Computed values

We ran PBEsol on the band of the O-H stretch of hydrogen-bonded OH bonded to two Hf (the lower in wavenumber of 2 such; one mode per cell) at the reacting site before the step (O)2HfCl2* + H2O → (O)2HfCl(OH)* + HCl (earlier: HfCl4 binds at O-H and loses Cl as HCl, then the grafted group loses Cl as HCl to another O-H) on hydroxylated m-HfO₂(1̄11) with 2.3 terminal and 2.3 bridging OH groups per nm² (1.3 nm² cell) and found that its mean length of the stretching bonds is 1.028 Å.
We ran r²SCAN+rVV10 on the band of the O-H stretch of weakly hydrogen-bonded OH bonded to Si (2 modes per cell) at the reacting site after the step O-H* + Si(nPr)Cl3 → O-Si(nPr)Cl2* + HCl on α-cristobalite SiO₂(101) surface with 4.9 single silanol groups per nm² (1.6 nm² cell) (remark: not checked against measurements; the product may have lower forms) and found that its infrared intensity (per cell, field normal to the surface) is 130 km/mol.
When the gas-phase reaction SeH(OH) → Se + H2O is calculated with CCSD(T)//PBE0-D3(BJ) (remark: not checked against measurements), the reaction enthalpy at 298 K is 70.3 kJ/mol.
When the aqueous SiH₂(OH)-SnH₃ + F⁻ reaction (Si–Sn cleavage, SiGeSn cluster model) (3 further explicit waters, etchant at 1 mol/L, direct path with no adduct) is calculated with ωB97M-V/SMD//B3LYP-D4 (remark: this method missed its lab check; a lower path may exist), the Gibbs energy barrier at 25 °C (largest rise from the reactants or any minimum reached first) is 48.6 kJ/mol, the log10 of the Eyring rate per bond in s⁻¹ (25 °C, 1 mol/L of etchant) is 4.3 and the log10 of the second-order Eyring rate constant per bond in L mol⁻¹ s⁻¹ (25 °C, dilute limit) is 4.3.
When the reaction O-H* + GaMe3 → O-GaMe2* + CH4 (GaMe3 = trimethylgallium) on amorphous Al₂O₃ film surface with an areal OH density of 7.2/nm² (1.11 nm² cell, gas at 10 Pa) is calculated with transition-state theory on rev-vdW-DF2//r²SCAN+rVV10 (remark: this method missed its lab check on sticking probabilities; includes a surface proton's move; one patch of a glass that a learned potential made; the slab has a lower form), the Arrhenius activation energy of the reaction from the adsorbed state (250 °C) is 0.28 eV and the log10 of the rate constant of the reaction from the adsorbed state in s⁻¹ (250 °C) is 10.2.
When the reaction N-H* + Hf(NEtMe)4 → N-Hf(NEtMe)3* + HNEtMe (Hf(NEtMe)4 = tetrakis(ethylmethylamido)hafnium) at a full inhibitor layer of acetic acid (bound by AcOH + NH2* → C2H3O2* + NH3; 4.3 per nm²) on amorphous Si3N4 with 4.3 NH2 and 4.3 NH per nm² (1.16 nm² cell, gas at 10 Pa) is calculated with transition-state theory on rev-vdW-DF2//r²SCAN+rVV10 (remark: not checked against measurements; its edge-sharing tetrahedra may be unusually reactive; one patch of a glass that a learned potential made; the slab has a lower form; with estimated vibrations), the log10 of the reverse rate constant in s⁻¹ (250 °C) is 7.5 and the log10 of the reaction probability per collision (250 °C) is -23.6.
When an O atom (bonded to 2 Ga and 2 Zn; 2.71 Å from the defect) at interstitial H (charge -1; as H on metal; nearest metals Zn at 1.6 Å, Zn at 2.6 Å, Ga at 2.7 Å, Zn at 3.1 Å and In at 3.1 Å) in low-density a-InGaZnO₄ (ρ = 5.24 g/cm³) is calculated with r²SCAN (remark: not checked against measurements; a learned potential made the glass; usually not the lowest form at this charge; without the cell's charged background, about 0.2 eV higher per unit of positive charge; with the core hole its sign may differ), the initial-state O 1s binding-energy shift (relative to its element's mean in the defect-free film) is 0.39 eV and the initial-state O 1s binding-energy shift (relative to the same atom without the defect) is -0.09 eV.
We ran transition-state theory on optB88-vdW//r²SCAN+rVV10 on the reaction BuSH → SBu* + H* (by S-H scission; BuSH = butanethiol) on Ru(0001) with 1 ML of H in fcc hollow sites (1.01 nm² cell, gas at 10 Pa) (remark: r2SCAN+rVV10 missed its lab check on sticking probabilities) and found that its Arrhenius activation energy of the reaction from the adsorbed state (250 °C) is 0.94 eV, its log10 of the rate constant of the reaction from the adsorbed state in s⁻¹ (250 °C) is 3.0, its log10 of the reverse rate constant in s⁻¹ (250 °C) is 11.8 and its log10 of the reaction probability per collision (250 °C) is -8.3.
We ran HSE06 on r²SCAN geometries on an O atom (bonded to 1 In and 2 Ga; 3.61 Å from the defect) at interstitial H (charge -1; as H on metal; nearest metals Ga at 1.7 Å, Zn at 1.7 Å, In at 3.0 Å, Ga at 3.0 Å and In at 3.2 Å) in a-In–Ga–Zn–O with cation ratio In:Ga:Zn = 2:2:1 (remark: such values missed their lab check; a learned potential made the glass; usually not the lowest form at this charge; includes a lasting rearrangement of the glass; the sign means little, as η is near 1) and found that its quadrupole coupling C_Q of ¹⁷O is 3.45 MHz.
We ran PBEsol ΔSCF on r²SCAN geometries on a Si_Sn center in cassiterite (tin dioxide) (charge 0, atom: O with 1 Si at 1.88 Å and 2 Sn at 2.11 Å, 1.9 Å from the defect) (remark: such values missed their lab check) and found that its core-level O 1s binding-energy shift (relative to the perfect crystal) is -0.10 eV.
When a nearest-neighbor Hᵢ–V_Sn pair in romarchite (tin monoxide) (charge -1, atom: O with 3 Sn at 2.10 to 2.13 Å, 2.5 Å from the defect) is calculated with HSE06 ΔSCF on r²SCAN geometries (remark: such values missed their lab check), the core-level O 1s binding-energy shift (relative to the perfect crystal) is -0.59 eV.
We ran HSE06 on a-InGaZnO (In:Ga:Zn = 2:1:3) with one O atom replaced by F (at an O site originally bonded to Ga at 1.87 Å, Zn at 1.97 Å, Zn at 2.02 Å, Zn at 2.20 Å, Fermi level at the conduction band minimum, against ½F2 and ½O2) (remark: a learned potential made the glass; not checked against measurements; one site in one model; in a larger cell the conduction band may take its electrons; includes a lasting rearrangement of the glass) and found that its formation energy (charge -1) is 0.23 eV.
When Ag-for-Si substitution at the Σ11 (113)[11̄0] symmetric tilt grain boundary in cubic fluorite-type CoSi₂ (one solute atom per 0.94 nm²) is calculated with r²SCAN (remark: not checked against measurements; the host has moments that may be an artifact; the fracture surfaces are metastable), the Rice-Wang change in the work of separation per solute atom (negative if embrittling) (solute at its most stable site on either fracture surface) is -0.85 eV, the change in the work of separation per area (solute at its most stable site on either fracture surface) is -0.15 J/m² and the free-surface segregation energy from a substitutional site in bulk CoSi2 (negative if bound) (solute at its most stable site on either fracture surface) is -2.38 eV.
When O⁺ fragment ion production via e⁻ + RhOCl → RhCl + O⁺ + 2e⁻ in the gas phase is calculated with r²SCAN-D4//ωB97X-D3(BJ) (remark: not checked against measurements), the thermochemical threshold energy at 0 K is 18.00 eV.
We ran r²SCAN with half a core hole on an O atom (neighbours Ga at 1.84 Å (which has 5 O), Ga at 1.87 Å (5 O), In at 2.08 Å (5 O)) in amorphous In-Ga-Zn oxide (In:Ga:Zn = 1:2:1) (defect-free, quenched sample 3, 1 eV broadening, energy scale calibrated to ZnO's measured peak) (remark: such values missed their lab check; a learned potential made the glass) and found that its onset of the O K-edge absorption (where the cross-section reaches 0.25 Mb) is 532.42 eV, its centroid of the O K-edge absorption (over 528 to 548 eV) is 539.37 eV, its peak energy of the O K-edge absorption (1st of 4 peaks) is 534.7 eV, its peak energy of the O K-edge absorption (2nd of 4 peaks) is 538.1 eV, its peak energy of the O K-edge absorption (3rd of 4 peaks) is 540.2 eV and its peak energy of the O K-edge absorption (4th of 4 peaks) is 542.7 eV.
When the reaction NbI5(g) + 13/2 SiH2I2(g) → NbSi2(s) + 9/2 SiI4(g) + 13/2 H2(g) is calculated with CCSD(T) with measured sublimation enthalpies and rev-vdW-DF2's formation energy of the solid, the reaction enthalpy at 298 K is -2.83 eV.
When the aqueous cleavage of the Si-N bond of Si(NHSiH3)2(OH)-NHSiH3 (a cluster model of silicon nitride) by NH3 (3 further explicit waters, etchant at 1 mol/L, associative path) is calculated with PBE0-D3(BJ)/SMD//B3LYP-D4 (remark: this method missed its lab check), the Gibbs energy of the reactant complex relative to the separated reactants (25 °C) is 16.7 kJ/mol, the Gibbs energy of the first transition state relative to the separated reactants (Si-N forms, 25 °C) is 91.1 kJ/mol, the Gibbs energy of the intermediate relative to the separated reactants (adduct, 25 °C) is 79.7 kJ/mol and the Gibbs energy of the product complex relative to the separated reactants (25 °C) is 30.7 kJ/mol.
We ran ωB97M-V//ωB97X-D3(BJ) on the capture of a free electron by vapor-phase HfCl₂(NH₃) with dissociation to HfCl₂⁻ + NH₃ (remark: not checked against measurements; spin-contaminated) and found that its thermochemical threshold energy at 0 K is -0.49 eV.
We ran PBEsol (partly with r²SCAN force constants) + T-matrix and Boltzmann transport on a Sr_Si center in 4H-silicon carbide (4H polytype, quasi-cubic (k) Si site, charge -2, no free-carrier scattering, 1e20 defects/cm³) (remark: the same calculation in r2SCAN missed its lab check on dopants that give free carriers; the defect's scattering is probably a little low; may not be converged in the phonon mesh; from a small supercell, whose images affect the defect strongly) and found that its lattice thermal conductivity at 300 K (perpendicular to c) is 140 W/(m K) and its lattice thermal conductivity at 300 K (along c) is 123 W/(m K).
When one Al atom on suspended single-layer 1H-MoSe₂ with a vacancy cluster of one Mo plus its six nearest-neighbour Se atoms (where it lands) is calculated with r²SCAN+rVV10, the Bader charge of Al is 0.34 e, the Hirshfeld moment of Al is 0.04 μB, the net spin moment is 1 μB and the shortest Al-Mo distance is 3.02 Å.
When the aqueous cleavage of the Ti-N bond of Ti(OH)3-NHTi(OH)3 (a cluster model of the oxidised surface of a nitride of Ti) by water (3 further explicit waters, in pure water, hydrolysis) is calculated with PBE0-D3(BJ)/SMD//B3LYP-D4 (remark: this method missed its lab check; the change with temperature is unreliable; the metal has fewer neighbors than in many solids, so may react far more easily than its film; the metal may hold too few waters; ωB97M-V's barriers on metals are below measured ones; forms with a further bridge, which can be much lower, were left out), the log10 of the Eyring rate per bond in s⁻¹ (80 °C, in pure water) is 10.4 and the log10 of the Eyring rate per bond in s⁻¹ (160 °C, in pure water) is 10.2.
We ran r²SCAN+rVV10 on the removal of one surface atom as H2O(g) on initially adsorbate-free β-Ga₂O₃(010) surface in a rearranged configuration, at an adsorbed HF loading of 15.3/nm² (1.37 nm² cell) (remark: not checked against measurements; a rebuilt layer, which a real surface needn't reach; an upper bound) and found that its removal energy (at the easiest site found, with any ligands taken from the surface) is 0.86 eV.
We ran RPBE on rescaled r²SCAN geometries on the Zr_Cu + C_i defect complex in copper (space group Fm3̄m) (108-site supercell, 2.42 Å apart, sharing 3 host neighbours, C beside 6 Cu) (remark: not checked against measurements) and found that its binding energy (positive if they attract) is 0.407 eV.
We ran transition-state theory on rev-vdW-DF2//r²SCAN+rVV10 on the reaction [O]* + Mo(CO)6 → [O]Mo(CO)5* + CO at a full inhibitor layer of butanoic acid (bound by nPrCOOH → C4H7O* + O* + ½ H2; 3.9 per nm²) on pristine Mo(110) (1.54 nm² cell, gas at 10 Pa) (remark: not checked against measurements; an unconfirmed saddle; with estimated vibrations) and found that its Arrhenius activation energy of the reaction from the adsorbed state (250 °C) is 1.81 eV, its log10 of the rate constant of the reaction from the adsorbed state in s⁻¹ (250 °C) is -8.5, its log10 of the reverse rate constant in s⁻¹ (250 °C) is 6.6 and its log10 of the reaction probability per collision (250 °C) is -22.4.